Simulation summary

Q: What does LC-ωPBE-D3(BJ)/SMD//B3LYP-D4 give for the aqueous oxidation of the Ge-Ge bond of GeH2(GeH3)-GeH3 (a cluster model of germanium) by H2O2 with HF (3 more explicit waters, c(etchant) = 1 mol/L, etchant preassembled, oxidation in one step) (remark: this method missed its lab check)?
A: The Gibbs energy of the reactant complex relative to the separated reactants (25 °C) is 16.7 kJ/mol, the Gibbs energy of the transition state relative to the separated reactants (2 Ge-O bonds form, Ge-Ge breaks, O-O breaks and H transfer, 25 °C) is 196.3 kJ/mol and the Gibbs energy of the product complex relative to the separated reactants (25 °C) is -336.1 kJ/mol.

Q: What does ωB97M-V/SMD//B3LYP-D4 give for the aqueous cleavage of the In-O bond of In(OH)2(H2O)-OZn(OH)(H2O)2 (a cluster model of an oxide of In, Ga, Zn or Sn, such as IGZO or ITO) by F⁻ (3 added explicit waters, c(etchant) = 1 mol/L, via initial addition of the new group to the metal) (remark: this method missed its lab check; includes the metal's uptake of water; the metal may hold too few waters; forms with a further bridge, which can be much lower, were left out)?
A: The Gibbs energy of the reactant complex relative to the separated reactants (25 °C) is 0.6 kJ/mol, the Gibbs energy of the first transition state relative to the separated reactants (In-F forms, 25 °C) is 25.5 kJ/mol, the Gibbs energy of the intermediate relative to the separated reactants (with the bond whole and a new group other than water on the metal, 25 °C) is -4.5 kJ/mol, the Gibbs energy of the second transition state relative to the separated reactants (In-O breaks, 25 °C) is 33.3 kJ/mol and the Gibbs energy of the product complex relative to the separated reactants (25 °C) is 5.9 kJ/mol.

Q: What does DLPNO-CCSD(T)/CBS//B3LYP-D4 plus ωB97M-V/SMD solvation give for the aqueous cleavage of the Si-H bond of SiH2F-H by OH⁻ (3 further explicit waters, etchant at 1 mol/L, associative path) (remark: this method missed its lab check)?
A: The Gibbs energy of the reactant complex relative to the separated reactants (25 °C) is 33.7 kJ/mol, the Gibbs energy of the intermediate relative to the separated reactants (adduct, 25 °C) is -17.7 kJ/mol, the Gibbs energy of the second transition state relative to the separated reactants (Si-H breaks and 2 H transfers, 25 °C) is 44.0 kJ/mol and the Gibbs energy of the product complex relative to the separated reactants (25 °C) is -103.6 kJ/mol.

Q: What does ωB97M-V/C-PCM//B3LYP-D4 give for neutral aqueous hydrolysis of Si(OH)₃–OSiH₃ (a cluster mimicking SiO₂) at the Si–O bond (model with 6 extra explicit waters, reacting associatively in pure water) (remark: this method missed its lab check)?
A: The Gibbs energy of the reactant complex relative to the separated reactants (25 °C) is 7.5 kJ/mol, the Gibbs energy of the first intermediate relative to the separated reactants (adduct, 25 °C) is 82.5 kJ/mol, the Gibbs energy of the second intermediate relative to the separated reactants (adduct, 25 °C) is 71.4 kJ/mol and the Gibbs energy of the product complex relative to the separated reactants (25 °C) is 24.4 kJ/mol.

Task: estimate the ωB97M-V/C-PCM//B3LYP-D4 result for the aqueous Ge(SiH₃)₃-SiH₃ + OH⁻ reaction (Ge–Si cleavage, SiGe cluster model) (microsolvated by 3 additional H2O, c(etchant) = 1 mol/L, direct path without an adduct) (remark: this method missed its lab check).
Answer: Gibbs energy of the reactant complex relative to the separated reactants (25 °C) 40.0 kJ/mol, Gibbs energy of the intermediate relative to the separated reactants (with the bond broken and a new group on the center, 25 °C) 118.0 kJ/mol, Gibbs energy of the second transition state relative to the separated reactants (H transfer, 25 °C) 130.2 kJ/mol and Gibbs energy of the product complex relative to the separated reactants (25 °C) 45.9 kJ/mol

Q: What does ωB97M-V/SMD//B3LYP-D4 give for the aqueous cleavage of the Mo-O bond of MoO2(OH)-OMoO2OH (a cluster model of MoO3) by HF2⁻ with NH4⁺ (3 further explicit waters, etchant at 1 mol/L, its parts already together, a path on which the metal first binds the new group) (remark: this method missed its lab check; includes the metal's uptake of water; the metal may hold too few waters; forms with a further bridge, which can be much lower, were left out)?
A: The Gibbs energy of the reactant complex relative to the separated reactants (25 °C) is 6.4 kJ/mol, the Gibbs energy of the first transition state relative to the separated reactants (Mo-F forms and H transfer, 25 °C) is 17.2 kJ/mol, the Gibbs energy of the intermediate relative to the separated reactants (with the bond whole and a new group other than water on the metal, 25 °C) is -1.1 kJ/mol and the Gibbs energy of the product complex relative to the separated reactants (25 °C) is 13.6 kJ/mol.

Task: estimate the ωB97M-V/C-PCM//B3LYP-D4 result for the scission of the Si-N bond of Si(NHSiH₃)₂F-NHSiH₃ (a Si3N4 model cluster) by NH₂O⁻ in aqueous solution (1 M etchant, 3 more waters treated explicitly, associative channel) (remark: this method missed its lab check).
Answer: Gibbs energy of the reactant complex relative to the separated reactants (25 °C) 15.7 kJ/mol, Gibbs energy of the first intermediate relative to the separated reactants (adduct, 25 °C) -25.7 kJ/mol, Gibbs energy of the second intermediate relative to the separated reactants (adduct, 25 °C) 21.3 kJ/mol, Gibbs energy of the third transition state relative to the separated reactants (Si-N breaks, 25 °C) 33.7 kJ/mol and Gibbs energy of the product complex relative to the separated reactants (25 °C) -58.1 kJ/mol

Task: estimate the LC-ωPBE-D3(BJ)/SMD//B3LYP-D4 result for Si nitride Si-N bond cleavage by F⁻ (Si(NH₂)₃-NHSi(OH)₃ cluster, water as solvent) (1 M etchant, 3 more waters treated explicitly, associative channel) (remark: this method missed its lab check).
Answer: Gibbs energy of the reactant complex relative to the separated reactants (25 °C) 24.2 kJ/mol, Gibbs energy of the first transition state relative to the separated reactants (Si-F forms, 25 °C) 57.5 kJ/mol, Gibbs energy of the first intermediate relative to the separated reactants (adduct, 25 °C) 46.9 kJ/mol, Gibbs energy of the second intermediate relative to the separated reactants (adduct, 25 °C) 12.1 kJ/mol, Gibbs energy of the third transition state relative to the separated reactants (H transfer, 25 °C) 48.6 kJ/mol and Gibbs energy of the third intermediate relative to the separated reactants (adduct, 25 °C) 38.4 kJ/mol

Q: What does ωB97M-V/SMD//B3LYP-D4 give for HCl attack on a Si(OH)₃-OSi(OH)₃ cluster representing SiO₂ with Si–O bond rupture in aqueous medium (3 additional explicit water molecules, 1 M preassociated etchant, associative pathway) (remark: this method missed its lab check)?
A: The Gibbs energy of the reactant complex relative to the separated reactants (25 °C) is -1.3 kJ/mol, the Gibbs energy of the first transition state relative to the separated reactants (Si-Cl forms and 2 H transfers, 25 °C) is 65.4 kJ/mol, the Gibbs energy of the intermediate relative to the separated reactants (adduct, 25 °C) is 65.1 kJ/mol, the Gibbs energy of the second transition state relative to the separated reactants (Si-O breaks, 25 °C) is 78.3 kJ/mol and the Gibbs energy of the product complex relative to the separated reactants (25 °C) is 50.5 kJ/mol.

Q: What does PBE0-D3(BJ)/SMD//B3LYP-D4 give for the cleavage of the Si–H bond in the Si(GeH₃)(OH)₂–H cluster model of SiGe by OH⁻ in aqueous solution (1 M etchant, 3 more waters treated explicitly, associative channel) (remark: this method missed its lab check)?
A: The Gibbs energy of the reactant complex relative to the separated reactants (25 °C) is -13.2 kJ/mol, the Gibbs energy of the first transition state relative to the separated reactants (Si-O forms, 25 °C) is 40.4 kJ/mol, the Gibbs energy of the intermediate relative to the separated reactants (adduct, 25 °C) is 8.5 kJ/mol, the Gibbs energy of the second transition state relative to the separated reactants (Si-H breaks and H transfer, 25 °C) is 35.7 kJ/mol and the Gibbs energy of the product complex relative to the separated reactants (25 °C) is -92.2 kJ/mol.

Task: estimate the ωB97M-V/C-PCM//B3LYP-D4 result for aqueous-phase Ge–H hydrolysis of Ge(OH)₃-H by H2O (model with 3 extra explicit waters, reacting associatively in pure water) (remark: this method missed its lab check).
Answer: Gibbs energy of the reactant complex relative to the separated reactants (25 °C) 10.7 kJ/mol, Gibbs energy of the intermediate relative to the separated reactants (adduct, 25 °C) 82.0 kJ/mol, Gibbs energy of the second transition state relative to the separated reactants (Ge-H breaks and H transfer, 25 °C) 143.6 kJ/mol and Gibbs energy of the product complex relative to the separated reactants (25 °C) -0.4 kJ/mol

Task: estimate the LC-ωPBE-D3(BJ)/SMD//B3LYP-D4 result for the combined attack of HF and H₃O⁺ in aqueous solution that cleaves the Si–N bond at a SiF-NH vertex of the Si₄(NH)₆ cage (silicon nitride cluster model, H on the other vertices) (3 additional explicit water molecules, 1 M preassociated etchant, associative pathway) (remark: this method missed its lab check).
Answer: Gibbs energy of the reactant complex relative to the separated reactants (25 °C) -19.1 kJ/mol, Gibbs energy of the first transition state relative to the separated reactants (Si-F forms and 2 H transfers, 25 °C) -6.1 kJ/mol, Gibbs energy of the intermediate relative to the separated reactants (adduct, 25 °C) -88.0 kJ/mol and Gibbs energy of the product complex relative to the separated reactants (25 °C) -166.7 kJ/mol

Task: estimate the PBE0-D3(BJ)/SMD//B3LYP-D4 result for the aqueous cleavage of the Si-O bond of Si(OH)-O at a corner of the cage Si4O6, whose other corners bear H (a cluster model of SiO2) by OH⁻ (3 further explicit waters, etchant at 1 mol/L, associative path) (remark: this method missed its lab check).
Answer: Gibbs energy of the reactant complex relative to the separated reactants (25 °C) -34.9 kJ/mol, Gibbs energy of the first transition state relative to the separated reactants (Si-O forms and 2 H transfers, 25 °C) 29.6 kJ/mol, Gibbs energy of the intermediate relative to the separated reactants (adduct, 25 °C) -19.6 kJ/mol, Gibbs energy of the second transition state relative to the separated reactants (Si-O breaks, 25 °C) -12.2 kJ/mol and Gibbs energy of the product complex relative to the separated reactants (25 °C) -98.1 kJ/mol

Task: estimate the PBE0-D3(BJ)/SMD//B3LYP-D4 result for the aqueous cleavage of the Si-N bond of Si(NH2)2(OH)-NHSiH3 (a cluster model of silicon nitride) by water (3 further explicit waters, in pure water, associative path) (remark: this method missed its lab check).
Answer: Gibbs energy of the reactant complex relative to the separated reactants (25 °C) 14.1 kJ/mol, Gibbs energy of the first transition state relative to the separated reactants (Si-O forms, 25 °C) 59.3 kJ/mol, Gibbs energy of the first intermediate relative to the separated reactants (adduct, 25 °C) 54.4 kJ/mol, Gibbs energy of the second intermediate relative to the separated reactants (adduct, 25 °C) -6.3 kJ/mol, Gibbs energy of the third transition state relative to the separated reactants (H transfer, 25 °C) 22.3 kJ/mol and Gibbs energy of the third intermediate relative to the separated reactants (adduct, 25 °C) 23.3 kJ/mol

Q: What does PBE0-D3(BJ)/SMD//B3LYP-D4 give for the aqueous cleavage of the Sn-O bond of Sn(OH)3-OIn(OH)2(H2O) (a cluster model of an oxide of In, Ga, Zn or Sn, such as IGZO or ITO) by HF2⁻ (3 added explicit waters, c(etchant) = 1 mol/L, via initial addition of the new group to the metal) (remark: this method missed its lab check; includes the metal's uptake of water; the metal may hold too few waters; forms with a further bridge, which can be much lower, were left out)?
A: The Gibbs energy of the reactant complex relative to the separated reactants (25 °C) is -59.1 kJ/mol, the Gibbs energy of the first transition state relative to the separated reactants (Sn-F forms and H transfer, 25 °C) is -47.6 kJ/mol, the Gibbs energy of the first intermediate relative to the separated reactants (with the bond whole and a new group other than water on the metal, 25 °C) is -93.8 kJ/mol, the Gibbs energy of the second transition state relative to the separated reactants (Sn-F forms, 25 °C) is -53.9 kJ/mol, the Gibbs energy of the second intermediate relative to the separated reactants (with the bond whole and a new group other than water on the metal, 25 °C) is -112.7 kJ/mol and the Gibbs energy of the third transition state relative to the separated reactants (Sn-O breaks, 25 °C) is -60.2 kJ/mol.

Q: What does DLPNO-CCSD(T)/CBS//B3LYP-D4 plus ωB97M-V/SMD solvation give for the acid hydrolysis of the Si–C bond in Si(OH)₃-CH₂SiH₃ (a cluster model of SiC or SiCO) by H₃O⁺ in aqueous solution (1 further explicit water, etchant at 1 mol/L, dissociative path) (remark: this method missed its lab check; with so few waters the separated reactants lie too high, so the etchant seems too reactive)?
A: The Gibbs energy of the reactant complex relative to the separated reactants (25 °C) is 22.3 kJ/mol, the Gibbs energy of the first transition state relative to the separated reactants (H transfer, 25 °C) is 156.6 kJ/mol, the Gibbs energy of the first intermediate relative to the separated reactants (with the bond whole, 25 °C) is 124.6 kJ/mol, the Gibbs energy of the second intermediate relative to the separated reactants (with the bond broken and nothing in its place, 25 °C) is 100.9 kJ/mol and the Gibbs energy of the product complex relative to the separated reactants (25 °C) is -33.9 kJ/mol.

Task: estimate the LC-ωPBE-D3(BJ)/SMD//B3LYP-D4 result for the aqueous cleavage of the Si-O bond of SiF2-O in the ring SiF2O(SiH2O)2 (a cluster model of strained SiO2) by acid hydrolysis with H3O⁺ (1 M etchant, 3 more waters treated explicitly, associative channel) (remark: this method missed its lab check; probably too high, as the hydronium must stay beside the bond).
Answer: Gibbs energy of the reactant complex relative to the separated reactants (25 °C) 34.8 kJ/mol, Gibbs energy of the first intermediate relative to the separated reactants (adduct, 25 °C) 70.3 kJ/mol, Gibbs energy of the second transition state relative to the separated reactants (2 H transfers, 25 °C) 75.4 kJ/mol, Gibbs energy of the second intermediate relative to the separated reactants (adduct, 25 °C) 65.6 kJ/mol and Gibbs energy of the product complex relative to the separated reactants (25 °C) 33.6 kJ/mol

Q: What does r2SCAN-D4/SMD//B3LYP-D4 give for the aqueous cleavage of the Si-O bond of SiH(SiH3)2-OH (a cluster model of silicon) by HF (3 further explicit waters, etchant at 1 mol/L, associative path) (remark: this method missed its lab check)?
A: The Gibbs energy of the reactant complex relative to the separated reactants (25 °C) is 18.5 kJ/mol, the Gibbs energy of the intermediate relative to the separated reactants (adduct, 25 °C) is 52.7 kJ/mol and the Gibbs energy of the product complex relative to the separated reactants (25 °C) is 12.7 kJ/mol.

Q: What does r2SCAN-D4/SMD//B3LYP-D4 give for the aqueous cleavage of the Si-Si bond of Si(OSiH3)(SiH3)(OH)-SiH3 (a cluster model of silicon with oxygen) by F⁻ (1 M etchant, 3 more waters treated explicitly, associative channel) (remark: this method missed its lab check)?
A: The Gibbs energy of the reactant complex relative to the separated reactants (25 °C) is 12.7 kJ/mol, the Gibbs energy of the first transition state relative to the separated reactants (Si-F forms, 25 °C) is 46.1 kJ/mol, the Gibbs energy of the intermediate relative to the separated reactants (adduct, 25 °C) is 23.8 kJ/mol, the Gibbs energy of the second transition state relative to the separated reactants (Si-Si breaks and H transfer, 25 °C) is 45.0 kJ/mol and the Gibbs energy of the product complex relative to the separated reactants (25 °C) is -84.2 kJ/mol.

Q: What does r2SCAN-D4/SMD//B3LYP-D4 give for the reaction in which H₂O₂ oxidises the Ge–Ge bond of the germanium model fragment Ge(GeH₃)F₂-GeH₃ in an aqueous medium (stepwise oxidative pathway, 1 M etchant, 3 added explicit waters) (remark: this method missed its lab check)?
A: The Gibbs energy of the reactant complex relative to the separated reactants (25 °C) is 21.3 kJ/mol, the Gibbs energy of the first transition state relative to the separated reactants (Ge-O forms and 2 H transfers, 25 °C) is 36.8 kJ/mol, the Gibbs energy of the intermediate relative to the separated reactants (adduct, 25 °C) is 38.2 kJ/mol, the Gibbs energy of the second transition state relative to the separated reactants (Ge-O forms, Ge-Ge breaks and O-O breaks, 25 °C) is 69.1 kJ/mol and the Gibbs energy of the product complex relative to the separated reactants (25 °C) is -351.5 kJ/mol.

Q: What does PBE0-D3(BJ)/SMD//B3LYP-D4 give for the aqueous cleavage of the Si-Si bond of Si(OH)3-SiH3 (a cluster model of silicon) by F⁻ with NH4⁺ (3 further explicit waters, etchant at 1 mol/L, its parts already together, associative path) (remark: this method missed its lab check)?
A: The Gibbs energy of the reactant complex relative to the separated reactants (25 °C) is 10.5 kJ/mol, the Gibbs energy of the first transition state relative to the separated reactants (Si-F forms, 25 °C) is 43.7 kJ/mol, the Gibbs energy of the first intermediate relative to the separated reactants (adduct, 25 °C) is 29.2 kJ/mol, the Gibbs energy of the second transition state relative to the separated reactants (Si-Si breaks, 25 °C) is 56.8 kJ/mol, the Gibbs energy of the second intermediate relative to the separated reactants (with the bond broken and a new group on the center, 25 °C) is 28.8 kJ/mol and the Gibbs energy of the third transition state relative to the separated reactants (H transfer, 25 °C) is 26.6 kJ/mol.

Q: What does DLPNO-CCSD(T)/CBS//B3LYP-D4 plus ωB97M-V/SMD solvation give for the scission of the Si-N bond of Si(NHSiH₃)(NH₂)₂-NH₂ (a Si3N4 model cluster) by OH⁻ in aqueous solution (1 M etchant, 3 more waters treated explicitly, associative channel) (remark: this method missed its lab check)?
A: The Gibbs energy of the reactant complex relative to the separated reactants (25 °C) is 30.2 kJ/mol, the Gibbs energy of the first transition state relative to the separated reactants (Si-O forms, 25 °C) is 66.7 kJ/mol, the Gibbs energy of the first intermediate relative to the separated reactants (adduct, 25 °C) is 36.5 kJ/mol, the Gibbs energy of the second transition state relative to the separated reactants (H transfer, 25 °C) is 40.9 kJ/mol, the Gibbs energy of the second intermediate relative to the separated reactants (adduct, 25 °C) is 21.5 kJ/mol and the Gibbs energy of the product complex relative to the separated reactants (25 °C) is -34.0 kJ/mol.

Task: estimate the r2SCAN-D4/SMD//B3LYP-D4 result for HBr attack on a GeH₂(OH)-SGeH₃ cluster representing GeS₂ with Ge–S bond rupture in aqueous medium (extra explicit H2O: 3, etchant: 1 mol/L, preassociated, pathway: direct, no adduct) (remark: this method missed its lab check).
Answer: Gibbs energy of the reactant complex relative to the separated reactants (25 °C) 10.6 kJ/mol, Gibbs energy of the transition state relative to the separated reactants (Ge-Br forms, Ge-S breaks and H transfer, 25 °C) 66.5 kJ/mol and Gibbs energy of the product complex relative to the separated reactants (25 °C) 41.4 kJ/mol

Q: What does ωB97M-V/C-PCM//B3LYP-D4 give for the aqueous Si(SiH₃)₃–Cl + F⁻ reaction (Si–Cl scission, cluster model of Si after halogen etching) (1 further explicit water, etchant at 1 mol/L, associative path) (remark: this method missed its lab check; with so few waters the separated reactants lie too high, so the etchant seems too reactive)?
A: The Gibbs energy of the reactant complex relative to the separated reactants (25 °C) is 19.4 kJ/mol, the Gibbs energy of the intermediate relative to the separated reactants (adduct, 25 °C) is -75.9 kJ/mol and the Gibbs energy of the product complex relative to the separated reactants (25 °C) is -79.3 kJ/mol.

Task: estimate the ωB97M-V/C-PCM//B3LYP-D4 result for the aqueous cleavage of the Si-Si bond of Si(OH)3-SiH3 (a cluster model of silicon) by H3PO4 (3 further explicit waters, etchant at 1 mol/L, associative path) (remark: this method missed its lab check).
Answer: Gibbs energy of the reactant complex relative to the separated reactants (25 °C) 10.5 kJ/mol, Gibbs energy of the intermediate relative to the separated reactants (adduct, 25 °C) 59.6 kJ/mol, Gibbs energy of the second transition state relative to the separated reactants (Si-Si breaks and 3 H transfers, 25 °C) 101.4 kJ/mol and Gibbs energy of the product complex relative to the separated reactants (25 °C) -101.5 kJ/mol

Q: What does ωB97M-V/SMD//B3LYP-D4 give for the aqueous cleavage of the Si-C bond of Si(CH2SiH3)2(OH)-CH2SiH3 (a cluster model of SiC or SiCO) by HF2⁻ (3 further explicit waters, etchant at 1 mol/L, associative path) (remark: this method missed its lab check)?
A: The Gibbs energy of the reactant complex relative to the separated reactants (25 °C) is 18.2 kJ/mol, the Gibbs energy of the first transition state relative to the separated reactants (Si-F forms, 25 °C) is 75.4 kJ/mol, the Gibbs energy of the intermediate relative to the separated reactants (adduct, 25 °C) is 57.8 kJ/mol, the Gibbs energy of the second transition state relative to the separated reactants (Si-C breaks and H transfer, 25 °C) is 154.8 kJ/mol and the Gibbs energy of the product complex relative to the separated reactants (25 °C) is -78.0 kJ/mol.

Task: estimate the r2SCAN-D4/SMD//B3LYP-D4 result for the oxidative attack of H₂O₂ on the Si–Si bond of SiH₂(OH)–Si(SiH₃)₃ (a cluster representing silicon) in water (stepwise oxidative pathway, 1 M etchant, 3 added explicit waters) (remark: this method missed its lab check).
Answer: Gibbs energy of the reactant complex relative to the separated reactants (25 °C) 14.6 kJ/mol, Gibbs energy of the first transition state relative to the separated reactants (Si-O forms and H transfer, 25 °C) 56.0 kJ/mol, Gibbs energy of the second intermediate relative to the separated reactants (adduct, 25 °C) 35.4 kJ/mol, Gibbs energy of the third transition state relative to the separated reactants (Si-O forms, Si-Si breaks, O-O breaks and H transfer, 25 °C) 37.5 kJ/mol and Gibbs energy of the product complex relative to the separated reactants (25 °C) -473.6 kJ/mol

Task: estimate the PBE0-D3(BJ)/SMD//B3LYP-D4 result for the aqueous cleavage of the Si-Si bond of SiH3-SiH3 (a cluster model of silicon) by F⁻ (1 M etchant, 3 more waters treated explicitly, associative channel) (remark: this method missed its lab check).
Answer: Gibbs energy of the reactant complex relative to the separated reactants (25 °C) 32.9 kJ/mol, Gibbs energy of the first transition state relative to the separated reactants (Si-F forms, 25 °C) 61.2 kJ/mol, Gibbs energy of the first intermediate relative to the separated reactants (adduct, 25 °C) 58.9 kJ/mol, Gibbs energy of the second intermediate relative to the separated reactants (with the bond broken and a new group on the center, 25 °C) 95.1 kJ/mol, Gibbs energy of the third intermediate relative to the separated reactants (with the bond broken and a new group on the center, 25 °C) 84.5 kJ/mol and Gibbs energy of the fourth transition state relative to the separated reactants (H transfer, 25 °C) 91.6 kJ/mol

Q: What does ωB97M-V/C-PCM//B3LYP-D4 give for the aqueous oxidation of the Si-Si bond of Si(OH)F2-SiH3 (a cluster model of silicon) by H2O2 (3 further explicit waters, etchant at 1 mol/L, multistep oxidation) (remark: this method missed its lab check)?
A: The Gibbs energy of the reactant complex relative to the separated reactants (25 °C) is 19.3 kJ/mol, the Gibbs energy of the intermediate relative to the separated reactants (adduct, 25 °C) is 54.7 kJ/mol, the Gibbs energy of the second transition state relative to the separated reactants (Si-O forms, Si-Si breaks, O-O breaks and H transfer, 25 °C) is 83.2 kJ/mol and the Gibbs energy of the product complex relative to the separated reactants (25 °C) is -526.2 kJ/mol.

Q: What does PBE0-D3(BJ)/SMD//B3LYP-D4 give for the aqueous cleavage of the In-Sb bond of In(OH)2(H2O)-SbH2 (a cluster model of InSb) by OH⁻ (3 further explicit waters, etchant at 1 mol/L, hydrolysis) (remark: this method missed its lab check; includes the metal's uptake of water; the metal may hold too few waters)?
A: The Gibbs energy of the reactant complex relative to the separated reactants (25 °C) is -36.1 kJ/mol, the Gibbs energy of the intermediate relative to the separated reactants (with the bond broken and no new group other than water on the metal, 25 °C) is 64.8 kJ/mol, the Gibbs energy of the second transition state relative to the separated reactants (H transfer, 25 °C) is 94.9 kJ/mol and the Gibbs energy of the product complex relative to the separated reactants (25 °C) is 32.4 kJ/mol.

Q: What does PBE0-D3(BJ)/SMD//B3LYP-D4 give for the aqueous reaction Si(OH)₂NH(SiH₂NH)₂ (ring cluster model of silicon nitride) + H₃O⁺ with acid hydrolysis of the Si–N bond at Si(OH)₂-NH (1 M etchant, 3 more waters treated explicitly, associative channel) (remark: this method missed its lab check)?
A: The Gibbs energy of the reactant complex relative to the separated reactants (25 °C) is 13.3 kJ/mol, the Gibbs energy of the first transition state relative to the separated reactants (Si-O forms, 25 °C) is 37.3 kJ/mol, the Gibbs energy of the first intermediate relative to the separated reactants (adduct, 25 °C) is 25.6 kJ/mol, the Gibbs energy of the second intermediate relative to the separated reactants (adduct, 25 °C) is 40.0 kJ/mol and the Gibbs energy of the product complex relative to the separated reactants (25 °C) is -48.7 kJ/mol.

Task: estimate the LC-ωPBE-D3(BJ)/SMD//B3LYP-D4 result for the aqueous cleavage of the Ge-Si bond of GeH(OH)2-SiH3 (a cluster model of SiGe) by HF (3 further explicit waters, etchant at 1 mol/L, associative path) (remark: this method missed its lab check).
Answer: Gibbs energy of the reactant complex relative to the separated reactants (25 °C) 17.7 kJ/mol, Gibbs energy of the first intermediate relative to the separated reactants (adduct, 25 °C) 61.2 kJ/mol, Gibbs energy of the second transition state relative to the separated reactants (Ge-Si breaks, 25 °C) 169.0 kJ/mol, Gibbs energy of the second intermediate relative to the separated reactants (with the bond broken and a new group on the center, 25 °C) 163.4 kJ/mol and Gibbs energy of the product complex relative to the separated reactants (25 °C) -9.1 kJ/mol